DFT results

| Compound | Space group | Case | Method | Strain energy [meV/atom] | Average in-plane stress (tensile positive) [GPa] |
|---|---|---|---|---|---|
| InAl<sub>3</sub>As<sub>2</sub>Sb<sub>2</sub> | R3m | +1.5% biaxial strain in the (0001) plane | PBEsol | 4.518 | 1.732 |